| compound | system | functional | remark | result |
|---|---|---|---|---|
| complex of PtH2(CO)2 with BH2CH3 formed when PtH(CH3)(CO)2 and BH3 exchange ligands in the gas phase | in the singlet electronic state | PW6B95-D3(BJ)//ωB97X-D3(BJ) | not checked against measurements | enthalpy change from the free reactants at 298 K -108.5 kJ/mol |
| N2O on hydroxyl-covered rutile SnO2 (110) with μ1-OH and bridging OH densities of 4.7 and 4.7 nm⁻², respectively | adsorbed without dissociation, 0.78/nm² | r²SCAN+rVV10 | - | q_ads (Bader, net) -0.01 e; adsorption-induced vacuum level shift 0.00 eV |
| hexafluoroacetylacetone (enol) adsorbed on fluorinated bixbyite In2O3(111), with 3.4 bridging F per nm² | coverage 0.56 per nm², reacted: split into C5HO2F6 (on In) and H (on O), 1 O-H bond opened | RPBE-D3//r²SCAN+rVV10 | not checked against measurements; other products may be lower | adsorption energy of the reacted state relative to the gas-phase molecule (negative if exothermic) -1.03 eV |
| reaction Mo(N(CH3)2)4* + H* → Mo(N(CH3)2)3* + HN(CH3)2* on Si-terminated Mo5Si3(110) | - | r²SCAN+rVV10//rev-vdW-DF2 | the same calculation in rev-vdW-DF2 missed its lab check; a lower path, on which other bonds change too, may exist; a much lower path may exist | Ea relative to separately adsorbed reactants 2.15 eV |